## tetragonal nickel(IV) oxide (P42/mnm)
r²SCAN+rVV10 results
net magnetic moment μ: 0.16 μB/atom

## cubic germanium diarsenide (Pa-3)
r2SCAN results
optical reflectivity at a wavelength of 589 nm: 55.78 %
real part of the complex refractive index at 589 nm: 3.570
extinction coefficient at 589 nm: 3.377
real part of the complex refractive index at 193 nm: 1.076
extinction coefficient at 193 nm: 2.824